Calculated properties

## orthorhombic Fe3B (triiron boride) [Pnma, orthorhombic], +2% biaxial strain parallel to (010)
DFT-PBEsol results
maximum distance from Fe to its first-shell neighbors: 2.119 angstrom
relative change in the (010) interplanar spacing: -1.315 %

## orthorhombic Mn2Pd3Fe3 [Pmmm, orthorhombic], +1.6% biaxial strain parallel to (001)
DFT-r2SCAN results
remark: not the ground state
maximum distance from Fe to its first-shell neighbors: 2.849 angstrom
relative change in the (001) interplanar spacing: -1.731 %

## orthorhombic FeMnYSi2 [F222, orthorhombic]
DFT-PBEsol results
maximum distance from Fe to its first-shell neighbors: 2.296 angstrom

## orthorhombic Ni4RhFe [Amm2, orthorhombic]
DFT-PBEsol results
maximum distance from Fe to its first-shell neighbors: 2.583 angstrom

## orthorhombic NiCo2Fe5 [Cmm2, orthorhombic], +2% uniaxial deformation along [100]
DFT-PBEsol results
maximum distance from Fe to its first-shell neighbors: 2.444 angstrom
mean ε_trans: -0.883 %

## NiFe3O6 [Cmmm], -3% uniaxial strain along [001]
DFT-r2SCAN results
maximum distance from Fe to its first-shell neighbors: 1.929 angstrom
mean ε_trans: 0.821 %

## Fe5Ge2 [Ibam], -1% biaxial strain in the (001) plane
DFT-PBEsol results
maximum distance from Fe to its first-shell neighbors: 2.822 angstrom
relative change in the (001) interplanar spacing: 1.107 %

## orthorhombic Ni7PtCoFe3 [Pmmm, orthorhombic], +0.5% biaxial strain parallel to (001)
DFT-PBEsol results
maximum distance from Fe to its first-shell neighbors: 2.567 angstrom
relative change in the (001) interplanar spacing: -0.592 %